DFT results

Within HSE06-D3//r2SCAN+rVV10, NEt3 adsorbed on amorphous SiO2 with 4.1 F per nm² (molecular adsorption, coverage 0.69 nm⁻²) (remark: not checked against measurements; one small patch, and a learned potential made the glass; the surface is metastable, as it has a lower form) is found to have an adsorption energy (negative if bound) of -0.65 eV.
Within RPBE//rev-vdW-DF2, MoCl3/Mo(111) (remark: the same calculation in rev-vdW-DF2 missed its lab check; some starts fell apart, so it may be short-lived) is found to have an adsorption energy (negative if bound) of -5.65 eV and a formation energy (against Mo(s), HCl(g) and H2(g)) of -5.07 eV.